First-principles data

When Al3Si4Sb3 (Pc) is calculated with r²SCAN+rVV10, the average volume per atom is 25.9 Å³ per atom.
When Ti2VTeSe4 (P-1) is calculated with r²SCAN+rVV10, the average volume per atom is 22.3 Å³ per atom.